According to MACE-MPA-0 (machine-learned potential), As1 Nb1 O10 Sb1 Ta1 (Amm2) (remark: doubtful: the cell and its end members may not have kept one structure) has an excess enthalpy over a mechanical mixture of Amm2 Ta₂NbAsO₁₀ and Amm2 Sb₂NbAsO₁₀ of 8.846 meV per atom.